Calculated properties

formula & system & theory & remark & result \\
\hline
aqueous-phase oxidation of Si(SiH3)(OH)2-SiH3 (a model cluster for silicon) by HO2⁻ at the Si-Si bond & no further explicit waters, etchant at 1 mol/L, multistep oxidation & LC-ωPBE-D3(BJ)/SMD//B3LYP-D4 & this method missed its lab check; with so few waters the separated reactants lie too high, so the etchant seems too reactive & relative Gibbs energy of the pre-reactive complex (25 °C, separated reactants as zero) -24.6 kJ mol⁻¹; relative Gibbs energy of TS1 (Si-O bond forming and H transfer, 25 °C, separated reactants taken as zero) 5.8 kJ mol⁻¹; G(adduct intermediate) − G(separated reactants) at 25 °C -24.1 kJ mol⁻¹; relative free energy ΔG of transition state 2 (Si–O formation with rupture of Si–Si and O–O) at 25 °C with the separated reactants taken as zero 3.4 kJ mol⁻¹; Gibbs free energy change from the separated reactants to the product complex at 25 °C -564.7 kJ mol⁻¹ \\
rupture of the B–O bond of B(OH)2-OSi(OH)3 (a molecular model of borosilicate glass) by the OH⁻ anion in water & 1 further explicit water, etchant at 1 mol/L, associative path & DLPNO-CCSD(T)/CBS//B3LYP-D4 plus ωB97M-V/SMD solvation & this method missed its lab check; with so few waters the separated reactants lie too high, so the etchant seems too reactive & relative Gibbs energy of the pre-reactive complex (25 °C, separated reactants as zero) -44.6 kJ mol⁻¹; ΔG(separated reactants → TS1) for B-O formation with 2 H transfers at 25 °C -1.4 kJ mol⁻¹; G(adduct intermediate) − G(separated reactants) at 25 °C -52.5 kJ mol⁻¹; free energy of the second transition state (B–O bond breaking) relative to the isolated reactants at 25 °C -1.8 kJ mol⁻¹; Gibbs free energy change from the separated reactants to the product complex at 25 °C -49.0 kJ mol⁻¹ \\
H3PO4 attack on the Si–N bond of Si(SiH3)3–NHSiH3 (SiRN cluster model) in water & 3 further explicit waters, etchant at 1 mol/L, direct path with no adduct & PBE0-D3(BJ)/SMD//B3LYP-D4 & this method missed its lab check & relative Gibbs energy of the pre-reactive complex (25 °C, separated reactants as zero) 19.6 kJ mol⁻¹; Gibbs free energy change from the separated reactants to the product complex at 25 °C -27.6 kJ mol⁻¹ \\
aqueous silicon–silicon bond oxidation in the SiF3–SiH2SiH3 cluster model of Si with peracetic acid as the oxidizer & 3 further explicit waters, etchant at 1 mol/L, multistep oxidation & LC-ωPBE-D3(BJ)/SMD//B3LYP-D4 & this method missed its lab check & relative Gibbs energy of the pre-reactive complex (25 °C, separated reactants as zero) 28.0 kJ mol⁻¹; relative Gibbs energy of TS1 (Si-O bond forming and H transfer, 25 °C, separated reactants taken as zero) 30.4 kJ mol⁻¹; G(adduct intermediate) − G(separated reactants) at 25 °C 25.6 kJ mol⁻¹; ΔG(TS2) vs. separated reactants, 2 Si–O bonds forming, Si–Si breaking, O–O breaking, T = 25 °C 63.0 kJ mol⁻¹; Gibbs free energy change from the separated reactants to the product complex at 25 °C -515.8 kJ mol⁻¹ \\
hydrolytic splitting of the B(OH)2-OSi(OH)3 cluster (borosilicate glass model) at its B-O linkage by H3O⁺ in acidic aqueous solution & 6 further explicit waters, etchant at 1 mol/L, associative path & r2SCAN-D4/SMD//B3LYP-D4 & this method missed its lab check; probably too high, as the hydronium must stay beside the bond & relative Gibbs energy of the pre-reactive complex (25 °C, separated reactants as zero) 5.7 kJ mol⁻¹; free energy of the B–O bond-forming transition state TS1 relative to the isolated reactants at 25 °C 44.9 kJ mol⁻¹; G_rel of the 1st intermediate (adduct, T = 25 °C, referenced to separated reactants) 30.5 kJ mol⁻¹; Gibbs free energy change from the separated reactants to the second intermediate, an adduct, at 25 °C 45.4 kJ mol⁻¹; Gibbs free energy change from the separated reactants to the product complex at 25 °C 16.8 kJ mol⁻¹ \\
aqueous cleavage of the Si-O bond of Si-OH at a corner of the cube Si8O12, whose other corners bear H (a cluster model of SiO2) by water (helped by H3PO4) & 3 further explicit waters, etchant at 1 mol/L, associative path & ωB97M-V/SMD//B3LYP-D4 & this method missed its lab check & relative Gibbs energy of the pre-reactive complex (25 °C, separated reactants as zero) 13.6 kJ mol⁻¹; ΔG(separated reactants → TS1) for Si-O formation with 2 H transfers at 25 °C 85.8 kJ mol⁻¹; free energy of the second transition state (Si–O bond breaking) relative to the isolated reactants at 25 °C 68.0 kJ mol⁻¹; Gibbs free energy change from the separated reactants to the product complex at 25 °C 18.9 kJ mol⁻¹ \\
Si–O bond scission in Si(OH)F2-OSiH3, a molecular model of SiO2, via acidic hydrolysis with H3O⁺ in water & 6 further explicit waters, etchant at 1 mol/L, associative path & PBE0-D3(BJ)/SMD//B3LYP-D4 & this method missed its lab check; probably too high, as the hydronium must stay beside the bond & relative Gibbs energy of the pre-reactive complex (25 °C, separated reactants as zero) 18.8 kJ mol⁻¹; free energy of the Si–O bond-forming transition state TS1 relative to the isolated reactants at 25 °C 51.3 kJ mol⁻¹; G_rel of the 1st intermediate (adduct, T = 25 °C, referenced to separated reactants) 35.1 kJ mol⁻¹; relative Gibbs energy of TS2 (hydrogen transfer, 25 °C, separated reactants as zero) 40.4 kJ mol⁻¹; Gibbs free energy change from the separated reactants to the second intermediate, an adduct, at 25 °C 34.0 kJ mol⁻¹; G_rel of the 3rd TS (H transfer, T = 25 °C, zero at separated reactants) 57.2 kJ mol⁻¹ \\
aqueous cleavage of the Sn-O bond of Sn(CH3)2(OH)-OSn(OH)2CH3 (a cluster model of a tin-oxo resist) by acid hydrolysis with H3O⁺ & 3 further explicit waters, etchant at 1 mol/L, hydrolysis & PBE0-D3(BJ)/SMD//B3LYP-D4 & this method missed its lab check; includes the metal's uptake of water; the metal may hold too few waters; forms with a further bridge, which can be much lower, were left out & relative Gibbs energy of the pre-reactive complex (25 °C, separated reactants as zero) -31.2 kJ mol⁻¹; Gibbs free energy change from the separated reactants to the product complex at 25 °C -18.2 kJ mol⁻¹ \\
Si–O bond cleavage in Si(OH)F2-OSiH3 (a cluster model of SiO2) by H3PO4 in aqueous solution & 2 further explicit waters, etchant at 1 mol/L, associative path & LC-ωPBE-D3(BJ)/SMD//B3LYP-D4 & this method missed its lab check & relative Gibbs energy of the pre-reactive complex (25 °C, separated reactants as zero) 5.6 kJ mol⁻¹; free energy of the Si–O bond-forming transition state TS1 relative to the isolated reactants at 25 °C 23.5 kJ mol⁻¹; G_rel of the 1st intermediate (adduct, T = 25 °C, referenced to separated reactants) 11.5 kJ mol⁻¹; Gibbs free energy change from the separated reactants to the second intermediate, an adduct, at 25 °C 43.0 kJ mol⁻¹; Gibbs free energy change from the separated reactants to the product complex at 25 °C 31.0 kJ mol⁻¹ \\
Ge–O bond cleavage in Ge(OH)3-OSiH3 (a cluster model of SiGe oxide) by H3PO4 in aqueous solution & 4 further explicit waters, etchant at 1 mol/L, associative path & r2SCAN-D4/SMD//B3LYP-D4 & this method missed its lab check & relative Gibbs energy of the pre-reactive complex (25 °C, separated reactants as zero) 16.1 kJ mol⁻¹; free energy of the Ge–O bond-forming transition state TS1 relative to the isolated reactants at 25 °C 30.2 kJ mol⁻¹; G_rel of the 1st intermediate (adduct, T = 25 °C, referenced to separated reactants) 11.1 kJ mol⁻¹; relative Gibbs energy of TS2 (hydrogen transfer, 25 °C, separated reactants as zero) 25.6 kJ mol⁻¹; Gibbs free energy change from the separated reactants to the second intermediate, an adduct, at 25 °C 36.7 kJ mol⁻¹; TS3 free energy vs. free reactants (Ge-O bond rupture, 25 °C) 38.9 kJ mol⁻¹ \\
wet-etch step in which aqueous NH2O⁻ cleaves SiH3-H at the Si-H bond & 3 further explicit waters, etchant at 1 mol/L, associative path & DLPNO-CCSD(T)/CBS//B3LYP-D4 plus ωB97M-V/SMD solvation & this method missed its lab check & relative Gibbs energy of the pre-reactive complex (25 °C, separated reactants as zero) 27.1 kJ mol⁻¹; relative Gibbs energy of TS1 (Si-O bond forming and H transfer, 25 °C, separated reactants taken as zero) 45.3 kJ mol⁻¹; G(adduct intermediate) − G(separated reactants) at 25 °C 8.3 kJ mol⁻¹; relative Gibbs energy of TS2 (Si-H cleavage and H transfer, 25 °C, separated reactants = 0) 76.7 kJ mol⁻¹; Gibbs free energy change from the separated reactants to the product complex at 25 °C -65.2 kJ mol⁻¹ \\
Ga–N bond scission in GaCl2(H2O)-NH2, a molecular model of GaN, via acidic hydrolysis with H3O⁺ in water & 3 further explicit waters, etchant at 1 mol/L, hydrolysis & LC-ωPBE-D3(BJ)/SMD//B3LYP-D4 & this method missed its lab check; includes the metal's uptake of water; the metal may hold too few waters & relative Gibbs energy of the pre-reactive complex (25 °C, separated reactants as zero) 22.7 kJ mol⁻¹ \\
Si-O bond cleavage in Si(OH)3-OB(OH)2 (a borosilicate glass cluster model) by H3PO4 with H3O⁺ in aqueous solution & 3 further explicit waters, etchant at 1 mol/L, its parts already together, associative path & ωB97M-V/C-PCM//B3LYP-D4 & this method missed its lab check & relative Gibbs energy of the pre-reactive complex (25 °C, separated reactants as zero) 36.8 kJ mol⁻¹; free energy of the Si–O bond-forming transition state TS1 relative to the isolated reactants at 25 °C 53.1 kJ mol⁻¹; G_rel of the 1st intermediate (adduct, T = 25 °C, referenced to separated reactants) 38.6 kJ mol⁻¹; relative Gibbs energy of TS2 (hydrogen transfer, 25 °C, separated reactants as zero) 79.1 kJ mol⁻¹; Gibbs free energy change from the separated reactants to the second intermediate, an adduct, at 25 °C 66.6 kJ mol⁻¹; TS3 free energy vs. free reactants (Si-O bond rupture, 25 °C) 68.0 kJ mol⁻¹ \\
the aqueous cleavage of the Si-Si bond of Si(OH)-Si at a corner of a ten-atom cage cut from silicon and capped with H, as on a (111) face (a cluster model of silicon) by F⁻ with NH4⁺ & 3 further explicit waters, etchant at 1 mol/L, its parts already together, associative path & r2SCAN-D4/SMD//B3LYP-D4 & this method missed its lab check & relative Gibbs energy of the pre-reactive complex (25 °C, separated reactants as zero) 12.6 kJ mol⁻¹; free energy of the Si–F bond-forming transition state TS1 relative to the isolated reactants at 25 °C 50.3 kJ mol⁻¹; G_rel of the 1st intermediate (adduct, T = 25 °C, referenced to separated reactants) 36.7 kJ mol⁻¹; relative Gibbs energy ΔG of INT2 (bond cleaved, incoming group bound to the central atom, 25 °C, separated reactants as zero) 51.3 kJ mol⁻¹; G_rel of the 3rd TS (H transfer, T = 25 °C, zero at separated reactants) 60.5 kJ mol⁻¹; Gibbs free energy change from the separated reactants to the product complex at 25 °C -41.3 kJ mol⁻¹ \\
hydrolytic cleavage of the silicon–germanium bond of the SiGe model compound Si(OH)3-GeH3 facilitated by aqueous NH3 & 3 further explicit waters, etchant at 1 mol/L, associative path & PBE0-D3(BJ)/SMD//B3LYP-D4 & this method missed its lab check & relative Gibbs energy of the pre-reactive complex (25 °C, separated reactants as zero) 4.8 kJ mol⁻¹; free energy of the Si–O bond-forming transition state TS1 relative to the isolated reactants at 25 °C 61.7 kJ mol⁻¹; G_rel of the 1st intermediate (adduct, T = 25 °C, referenced to separated reactants) 52.8 kJ mol⁻¹; Gibbs free energy change from the separated reactants to the second intermediate, an adduct, at 25 °C 41.5 kJ mol⁻¹; G(Int3) − G(separated reactants) at 25 °C (Int3: bond cleaved, new group on the centre) -5.1 kJ mol⁻¹; TS4 Gibbs energy ΔG referenced to the separate reactants at 25 °C (transfer of hydrogen) 6.8 kJ mol⁻¹ \\
the aqueous cleavage of the Si-O bond of Si(SiH3)3-OH (a cluster model of silicon) by acid hydrolysis with H3O⁺ & 3 further explicit waters, etchant at 1 mol/L, associative path & ωB97M-V/C-PCM//B3LYP-D4 & this method missed its lab check; probably too high, as the hydronium must stay beside the bond & relative Gibbs energy of the pre-reactive complex (25 °C, separated reactants as zero) 33.4 kJ mol⁻¹; G(adduct intermediate) − G(separated reactants) at 25 °C 67.7 kJ mol⁻¹; Gibbs free energy change from the separated reactants to the product complex at 25 °C 30.7 kJ mol⁻¹ \\
aqueous GeH2(SiH3)-SiH3 + HF2⁻ reaction (Ge–Si cleavage, SiGe cluster model) & 4 further explicit waters, etchant at 1 mol/L, direct path with no adduct & ωB97M-V/SMD//B3LYP-D4 & this method missed its lab check & relative Gibbs energy of the pre-reactive complex (25 °C, separated reactants as zero) 26.7 kJ mol⁻¹; Gibbs energy of activation Δ‡G at 25 °C referenced to the separated reactants (Ge–F bond making, Ge–Si bond breaking, hydrogen transfer) 155.4 kJ mol⁻¹; Gibbs free energy change from the separated reactants to the product complex at 25 °C 10.6 kJ mol⁻¹ \\